Calculated properties

Compound  Case  Method  Remark  Result
OH-terminated α-cristobalite SiO₂(101), 4.9 single SiOH/nm²  reaction O-H* + Ni(acac)2 → O-Ni(acac)* + Hacac (first ligand exchange), slab model with a 1.63 nm² lateral cell  transition-state theory on ωB97M-V//r²SCAN+rVV10  r2SCAN+rVV10 missed its lab check on barriers; a spin crossing wasn't calculated; its electronic state is in doubt; the products lie above the transition state  log10 k_ads→TS (k in s⁻¹) at 100 °C 0.5; log10 k_ads→TS (k in s⁻¹) at 200 °C 3.2; log10 k_ads→TS (k in s⁻¹) at 300 °C 4.9; log10 k_ads→TS (k in s⁻¹) at 400 °C 6.1
Si(001) 2x1 (rest of the surface covered with Cl)  reaction NH3(g) → NH2* + H* (dissociative adsorption) at the two atoms of one dimer (bare Si and bare Si), simulation box cross-sectional area: 2.36 nm2  transition-state theory on rev-vdW-DF2//r²SCAN+rVV10  r2SCAN+rVV10 missed its lab check on barriers  log10 surface reaction rate constant (s⁻¹, from the adsorbed state, 400 °C) 6.2; log10 surface reaction rate constant (s⁻¹, from the adsorbed state, 600 °C) 7.8; log10 surface reaction rate constant (s⁻¹, from the adsorbed state, 800 °C) 8.8; log10 surface reaction rate constant (s⁻¹, from the adsorbed state, 1000 °C) 9.5
H-covered Si(001)-2×1  reaction Si2H6(g) + H* → SiH3* + SiH4(g) (exchange with a surface group; the molecule's Si atom gives one of its own H atoms to the leaving group, and takes the surface's) at a surface Ge atom next to Si, 2.36 nm² cell  transition-state theory on r²SCAN+rVV10  not checked against measurements; a higher saddle may lie on the way  log10 k_ads→TS (k in s⁻¹) at 800 °C 4.5